Computed values

Crystal; Case; Method; Remark; Segregation energy from the same sort of site in bulk TiSi2 (negative if bound) (most stable site) [eV]
Ni replacing Si at the (113) twin boundary of C54-type TiSi₂; 1.4 solute atoms per nm², with a the shortest axis and c the longest; r²SCAN; not checked against measurements; -2.28